r2SCAN meta-GGA run on ZnMn2W (P4/mmm, no. 123) (remark: doubtful) finished: E_form = 0.09 eV per atom
SevenNet-l3i5+D3(BJ) (machine-learned potential) run on Bi2O2ClBr, two-dimensional crystal, +1% biaxial strain in its plane (remark: without LO-TO splitting) finished: maximum zone-center phonon frequency (no LO-TO splitting) = 521 1/cm
r2SCAN meta-GGA run on W3N (P6322, no. 182), at 3 GPa finished: density of states within about 0.2 eV of the Fermi energy = 0.479 states/eV per atom
DFT (PBEsol) run on Cd5TiSc4 (P4/mmm, no. 123), +1% biaxial strain in the (110) plane finished: strain perpendicular to the (110) plane = -0.603 %
r2SCAN meta-GGA run on Rh7Si (Fm-3m, no. 225) finished: bulk modulus K = 276 GPa
PBEsol+DMFT run on NiMn2PdPt2Fe2 (C2/m, no. 12) finished: largest long-lived d-shell local moment in the paramagnetic state = 3.824 μB, largest instantaneous d-shell magnetic moment = 3.938 μB
DFT (PBEsol) run on Cu5Nb3Ti2 (P4/mmm, no. 123) finished: density of states within about 0.2 eV of the Fermi energy = 0.970 states/eV per atom
DFT-LDA run on Mg2Hg2S3Se (R3m) finished: E_form = -0.81 eV per atom